DFT results

- indium gallium oxide (amorphous, 1 In per 2 Ga), 24 In atoms, quenched sample no. 8, free of defects: DFT-r2SCAN (remark: not checked against measurements; a learned potential made the glass) standard deviation over atoms of the initial-state In 1s shift 0.32 eV, lowest initial-state In 1s binding-energy shift (relative to their mean) -0.49 eV, highest initial-state In 1s binding-energy shift (relative to their mean) 0.58 eV